## Au5Cu6Zn in Immm, no. 71, Hg(Au) (site 2 of 3), substituted fraction x = 1/15
EV93 results
electronic DOS in a window of about ±0.4 eV centered on the Fermi energy: 0.295 states/eV per atom

## NpH2 in Fm-3m, Hf substituting for Np, 1 in 16
DFT-PBEsol results
remark: not the ground state
electronic DOS in a window of about ±0.4 eV centered on the Fermi energy: 1.396 states/eV per atom
electron spin polarization in an energy window around EF: 76.09 %
net spin magnetisation per cell: 57.63 μ_B
largest local spin magnetic moment μ_spin: 2.906 μ_B

## MgCu3Zn9 in P-1, no. 2, neutral Mg(Cu) (next to 2 Cu and 8 Zn), supercell of 26 atoms
GAM results
electronic DOS in a window of about ±0.4 eV centered on the Fermi energy: 0.298 states/eV per atom

## YZnGe in P63/mmc, no. 194, Al(Zn), substituted fraction x = 1/12
HSE03 results
electronic DOS in a window of about ±0.4 eV centered on the Fermi energy: 0.220 states/eV per atom

## CuGa4AlO8 in F-43m, no. 216, neutral Al(Ga), supercell of 28 atoms
MS-B86bl results
electronic DOS in a window of about ±0.4 eV centered on the Fermi energy: 0.479 states/eV per atom

## Al8C3N4 in R-3m, no. 166, H(C) (4-fold site), substituted fraction x = 1/9
DFT-HSE06 results
electronic DOS in a window of about ±0.4 eV centered on the Fermi energy: 0.034 states/eV per atom

## Y2Co5Ni5 in Pmmm, no. 47
DFT-HSE06 results
remark: doubtful: the cells may be in different spin or electronic states, so their differences needn't come from the stated change
electronic DOS in a window of about ±0.4 eV centered on the Fermi energy: 0.330 states/eV per atom
electron spin polarization in an energy window around EF: -28.72 %
largest local spin magnetic moment μ_spin: 2.069 μ_B

## ordered PtS0.2Se1.8 in P3m1, no. 156
GAM results
electronic DOS in a window of about ±0.4 eV centered on the Fermi energy: 0.247 states/eV per atom

## Ti4Ir3 in P-1, no. 2, neutral Vac(Ir) (site 2 of 3), supercell of 28 atoms
DFT-r2SCAN results
electronic DOS in a window of about ±0.4 eV centered on the Fermi energy: 0.733 states/eV per atom

## Mo2Si5C7 in R3m, no. 160, In(Mo) (site 2 of 2), doped with 25% indium
DFT (LDA) results
electronic DOS in a window of about ±0.4 eV centered on the Fermi energy: 0.219 states/eV per atom

## Mg4In3 in P63/m, no. 176, Si(In), doped with 16.7% silicon
TM results
electronic DOS in a window of about ±0.4 eV centered on the Fermi energy: 0.425 states/eV per atom

## TaW5Mo6 in Immm, no. 71, neutral Mo(W) (site 2 of 3), supercell of 24 atoms
optB88-vdW results
electronic DOS in a window of about ±0.4 eV centered on the Fermi energy: 0.514 states/eV per atom